Calculated properties

When Ba4Mn3TiP8O28 (space group P1) is calculated with r²SCAN+U, the rigidity modulus is 27 GPa and the tensile modulus is 71 GPa. We ran HSE06 on Cu6SeS2 (space group Fd-3m) and found that its calculated bandgap is 0.31 eV. We ran r²SCAN+rVV10 on TaGaCs2Se3S2 (space group C2) and found that its theoretical density is 4.88 g cm⁻³, its signed distance to the hull of all other phases (positive above) is 20 meV/atom and its cohesive energy (E_coh) is 4.25 eV/atom. We ran GGA-PBEsol on Hf2BaN3 (space group P-3m1) and found that its ΔEf is -1.58 eV/atom. We ran G₀W₀@r²SCAN (with r²SCAN's spin-orbit coupling added) on BeLi2GeS4 (space group I-4) and found that its calculated direct QP gap (G₀W₀+SOC) is 4.95 eV and its calculated difference between the direct and fundamental band gaps (G0W0+SOC) is 0.27 eV. We ran r²SCAN+rVV10 on a neutral Cu vacancy in AgCu2SbTe4 (space group I-42m) and found that its vacancy-induced Δμ_tot is 0.00 Bohr magnetons. When GeTa2O6 (space group Cc) is calculated with HSE06, the calculated smallest direct band-gap energy Eg,dir is 3.35 eV. When CuMg2O3 (space group P4/nmm) is calculated with r²SCAN+U+rVV10, the theoretical density is 4.76 g cm⁻³ and the signed distance to the hull of all other phases (positive above) is 63 meV/atom.